formula & space group & functional & result \\
\hline
SrMg2Si2 & I4/mmm & r2SCAN & ρ$_{calc}$ 2.83 g cm⁻³; formation energy ΔE$_{cp}$ relative to the most competing phases -5 meV/atom; cohesive energy of the solid 3.29 eV per atom; electronic DOS g(E$_{F}$) 0.22 per eV per atom \\
La$_{12}$Cu$_{11}$AuO$_{36}$ & No. 2 & r2SCAN & ρ$_{calc}$ 7.43 g cm⁻³; formation energy ΔE$_{cp}$ relative to the most competing phases 26 meV/atom; cohesive energy of the solid 5.49 eV per atom; electronic DOS g(E$_{F}$) 0.06 per eV per atom \\
SnSiSeS & P21/m & r²SCAN+rVV10 & ρ$_{calc}$ 4.52 g cm⁻³; formation energy ΔE$_{cp}$ relative to the most competing phases 283 meV/atom; cohesive energy of the solid 3.75 eV per atom \\
CaLa$_{2}$Co$_{2}$Si$_{3}$O$_{12}$ & No. 142 & r²SCAN+U & ρ$_{calc}$ 4.98 g cm⁻³; formation energy ΔE$_{cp}$ relative to the most competing phases 28 meV/atom \\
PrPaO$_{4}$ & No. 141 & r2SCAN & ρ$_{calc}$ 8.73 g cm⁻³; formation energy ΔE$_{cp}$ relative to the most competing phases 29 meV/atom \\
AgMnTeO$_{6}$ & No. 5 & r²SCAN+U & ρ$_{calc}$ 6.00 g cm⁻³; formation energy ΔE$_{cp}$ relative to the most competing phases -11 meV/atom \\
Lu$_{2}$FeIr$_{5}$B$_{2}$ & No. 127 & r2SCAN & ρ$_{calc}$ 16.60 g cm⁻³; formation energy ΔE$_{cp}$ relative to the most competing phases -29 meV/atom; cohesive energy of the solid 6.90 eV per atom; electronic DOS g(E$_{F}$) 0.27 per eV per atom \\
Cu$_{4}$NiPt$_{4}$IrTe$_{11}$I$_{4}$ & No. 12 & r²SCAN+rVV10 & ρ$_{calc}$ 8.11 g cm⁻³; formation energy ΔE$_{cp}$ relative to the most competing phases 89 meV/atom; cohesive energy of the solid 3.72 eV per atom; electronic DOS g(E$_{F}$) 0.26 per eV per atom \\